First-principles data

Calculations on trigonal InO₆SbTe [P312, No. 149] with PBEsol (remark: doubtful) yield a static dielectric constant κ of 16.3. Calculations on anticotunnite Li₂O (+1% strain along the [010] axis, no transverse cell relaxation) with r²SCAN+D4 yield a static dielectric constant κ of 13.2. Experiment gives unstrained Li2O (Fm-3m) a static permittivity of 8.1 (single crystal, 298 K). With PBEsol, we obtain for rhombohedral AlCdSbSe [R3m, No. 160] (using the CdAlSbS cell parameters) (remark: doubtful) a static dielectric constant κ of 11.6. With PBEsol, we obtain for Ga2Sb2TeS3Se2 [P1] a static dielectric constant κ of 17.6. With PBEsol, we obtain for tetragonal GaInSe₄Zn [I4̄, No. 82] (remark: doubtful) a static dielectric constant κ of 11.6. With r2SCAN, we obtain for tetragonal ordered MgS₀.₄Te₀.₆ [I4̄m2, No. 119] ([110]–[001] shear strain: +1.8%) a static dielectric constant κ of 7.3. Calculations on Cs2CuAuO4 [Amm2] with PBEsol (remark: doubtful) yield a static dielectric constant κ of 7.2. Calculations on tetragonal Cl₃Li₇O₂ [I4/mmm, No. 139] with PBEsol yield a static dielectric constant κ of 16.3. With PBEsol, we obtain for monoclinic Br₃CaIK₂ [Cm, No. 8] a static dielectric constant κ of 7.7. Calculations on cadmoselite (CdSe) (+1.5% strain along the [112̄0] axis, no transverse cell relaxation) with r2SCAN (remark: doubtful) yield a static dielectric constant κ of 10.1. As measured, unstrained CdSe (P63mc) has a static permittivity of 10.2 (300 K). With r2SCAN, we obtain for trigonal CuLaS₂ [P3m1, No. 156] a static dielectric constant κ of 15.9. With PBEsol, we obtain for orthorhombic ordered Mg₀.₂Cd₀.₈S [Imm2, No. 44] a static dielectric constant κ of 9.0. Calculations on LiNb3O8 [Cm] (at 2 GPa) with r2SCAN yield a static dielectric constant κ of 26.6. Measurements on LiNb3O8 (P21/c) at ambient pressure find a static permittivity of 34 (ceramic, at microwave frequency). Calculations on tetragonal BrCdClO₂Sr₂ [I4mm, No. 107] with r²SCAN+D3(BJ) yield a static dielectric constant κ of 17.0. Calculations on cubic Ba₂O₆SnZr [Fm3̄m, No. 225] (external pressure of 4.5 GPa) with PBEsol yield a static dielectric constant κ of 25.6. Calculations on Li2TeS [Cm] with r2SCAN (remark: doubtful) yield a static dielectric constant κ of 11.5.